{"compound": "C₆Br₄O₆Ru₂", "space_group": "C2/m", "method": "r²SCAN+D3(BJ)-ATM", "average volume per atom [Å³/atom]": 19.5}
{"compound": "Cs₆OSe₂", "space_group": "P3̄m1", "system": "at 0.5 GPa", "method": "DFT-r2SCAN", "average volume per atom [Å³/atom]": 37.8}